First-principles data

orthorhombic magnesium orthogermanate in Fddd by GGA-PBEsol → hole mass (harmonic mean over directions) 1.460 m_e, shear modulus (Hill average) 53.76 GPa, Young's modulus (Hill average) 140.0 GPa, energy relative to the Fd-3m structure 113.0 meV/atom, Poisson's ratio (Hill average) 0.302 [experiment: Mg2GeO4 (spinel, Fd-3m): shear modulus 110 GPa (single crystal, 298 K)]
tetragonal Zn₂OS in I-42d by r²SCAN → hole mass (harmonic mean over directions) 0.551 m_e, highest zone-centre vibration of the computed cell 475.6 cm⁻¹
hexagonal RbIrTe₂ (rubidium iridium telluride) in P6₃/mmc by GGA-PBEsol → hole mass (harmonic mean over directions) 0.730 m_e, shear modulus (Hill average) 25.08 GPa, Young's modulus (Hill average) 64.10 GPa, elastic constant C11 109.6 GPa, elastic constant C12 43.08 GPa
orthorhombic SrSn₄SeS₄ in Imm2 by r²SCAN (remark: doubtful) → hole mass (harmonic mean over directions) 0.118 m_e
trigonal KRb₃SeSO₆ in P3m1 by r²SCAN (remark: doubtful) → hole mass (harmonic mean over directions) 6.011 m_e
monoclinic Na₂SnCl₅F in Cm by r²SCAN (remark: doubtful) → hole mass (harmonic mean over directions) 4.410 m_e
triclinic Na₂ScInI₄Br₂ in P-1 by r²SCAN → hole mass (harmonic mean over directions) 1.402 m_e
triclinic Ag₂Al₂S₂TeSe in P1 by GGA-PBEsol → hole mass (harmonic mean over directions) 0.361 m_e, shear modulus (Hill average) 19.04 GPa, Young's modulus (Hill average) 51.78 GPa, Poisson's ratio (Hill average) 0.360, longitudinal speed of sound in a polycrystal 4.272 km/s
FrCu3S2 in P-3m1 by BLYP+D4+SOC → hole mass (harmonic mean over directions) 0.730 m_e, shear modulus (Hill average) 8.80 GPa, Young's modulus (Hill average) 22.92 GPa, elastic constant C11 35.94 GPa, elastic constant C12 10.96 GPa
monoclinic CsKAg₂O₄ (cesium potassium silver oxide) in C2 by DFT-LDA (remark: doubtful: it relaxed to a cell whose proportions differ from the given one's by over 8%) → hole mass (harmonic mean over directions) 2.975 m_e, shear modulus (Hill average) 11.91 GPa, Young's modulus (Hill average) 31.96 GPa, highest zone-centre vibration of the computed cell 600.1 cm⁻¹, Poisson's ratio (Hill average) 0.342, longitudinal speed of sound in a polycrystal 3.325 km/s
monoclinic In₂ZrF₆ (indium zirconium fluoride) in C2/m by GGA-PBEsol → hole mass (harmonic mean over directions) 0.893 m_e, shear modulus (Hill average) 7.35 GPa, Young's modulus (Hill average) 18.87 GPa, Poisson's ratio (Hill average) 0.283, longitudinal speed of sound in a polycrystal 2.405 km/s
tetragonal Rb₂NaTeH in P4/mmm by GGA-PBEsol → hole mass (harmonic mean over directions) 0.621 m_e, shear modulus (Hill average) 10.38 GPa, Young's modulus (Hill average) 25.93 GPa, elastic constant C11 38.32 GPa, elastic constant C12 0.11 GPa
tetragonal Na₂CaMgAs₂ (sodium calcium magnesium arsenide) in P-4m2 by HSE (remark: doubtful) → hole mass (harmonic mean over directions) 2.156 m_e
tetragonal Mg₄S₂SeTe in P4mm by r²SCAN → hole mass (harmonic mean over directions) 0.458 m_e
rhombohedral Pb₅S₄Se in R-3m by HSE (remark: doubtful) → hole mass (harmonic mean over directions) 0.143 m_e
trigonal ZrHf₂S₂Se₄ in P3m1 by r2SCAN+D3(BJ)+SOC → hole mass (harmonic mean over directions) 0.264 m_e
tetragonal BaPdTe (barium palladium telluride) in I4₁md by r²SCAN → hole mass (harmonic mean over directions) 0.258 m_e
trigonal scandium(III) selenide in P-3m1 by r2SCAN+D3(BJ) → hole mass (harmonic mean over directions) 0.689 m_e
monoclinic Mg₂Al₃GaO₈ (magnesium aluminum gallium oxide) in Cm by WC (remark: doubtful) → hole mass (harmonic mean over directions) 1.281 m_e
orthorhombic BeHg₂ZnTe₄ (beryllium mercury zinc telluride) in Pmm2 by r2SCAN+rVV10+SOC → hole mass (harmonic mean over directions) 0.113 m_e
orthorhombic PbHg₃S₂Te₂ in Amm2 by GGA-PBEsol → hole mass (harmonic mean over directions) 0.447 m_e, shear modulus (Hill average) 13.18 GPa, Young's modulus (Hill average) 35.89 GPa, Poisson's ratio (Hill average) 0.361, longitudinal speed of sound in a polycrystal 2.791 km/s
tetragonal Na₂CdSnSe₄ (sodium cadmium tin selenide) in I-4 by r²SCAN → hole mass (harmonic mean over directions) 0.578 m_e, highest zone-centre vibration of the computed cell 235.3 cm⁻¹
rhombohedral BaSrZr₂O₆ (barium strontium zirconium oxide) in R3 by GGA-PBEsol (remark: doubtful) → hole mass (harmonic mean over directions) 3.016 m_e
BaSrCa2O4 in P4/mmm by r2SCAN+D3(BJ)-ATM (remark: doubtful) → hole mass (harmonic mean over directions) 0.812 m_e
triclinic RbTaSICl₃ in P1 by GGA-PBEsol (remark: doubtful) → hole mass (harmonic mean over directions) 3.348 m_e
triclinic ZnGaAlS₃O in P1 by r²SCAN → hole mass (harmonic mean over directions) 1.113 m_e, highest zone-centre vibration of the computed cell 702.9 cm⁻¹, energy of mixing from ZnGaAlS4 and ZnGaAlO4 in the I-4 structure 44.05 meV/atom
trigonal SrCa₂F₆ (strontium calcium fluoride) in P-31m by vdW-DF-cx (remark: doubtful) → hole mass (harmonic mean over directions) 3.323 m_e
monoclinic RbAgI₂O₆ in Pm by r²SCAN → hole mass (harmonic mean over directions) 0.650 m_e
triclinic CdGa₂Se₃Te in P1 by GGA-PBEsol → hole mass (harmonic mean over directions) 0.245 m_e, shear modulus (Hill average) 19.22 GPa, Young's modulus (Hill average) 48.72 GPa, Poisson's ratio (Hill average) 0.267, longitudinal speed of sound in a polycrystal 3.333 km/s, transverse speed of sound in a polycrystal 1.878 km/s
K2CdThTe3S in Pm by r²SCAN → hole mass (harmonic mean over directions) 0.682 m_e, highest zone-centre vibration of the computed cell 359.3 cm⁻¹
LiCd2GaS4 in I-42m by GGA-PBEsol → hole mass (harmonic mean over directions) 0.460 m_e, shear modulus (Hill average) 19.17 GPa, Young's modulus (Hill average) 51.20 GPa, elastic constant C11 67.77 GPa, elastic constant C12 41.16 GPa
tetragonal BaBe₂P₂ (barium beryllium phosphide) in I4/mmm by r²SCAN → hole mass (harmonic mean over directions) 0.224 m_e